Computed values

With DFT-r2SCAN, we obtain for Lu13Pd6 (space group Im-3) a net spin moment of 0.16 μB/atom.
Calculations on FeKF₄ (space group P2₁/c) with r2SCAN+rVV10 yield a net spin moment of 0.00 μB/atom.
Calculations on Au₃PdSb₂ (space group R3̄m) with DFT-r2SCAN yield a net spin moment of 0.00 μB/atom.
Calculations on GeP2H2 (space group Fdd2) with DFT-r2SCAN yield a net spin moment of 0.00 μB/atom.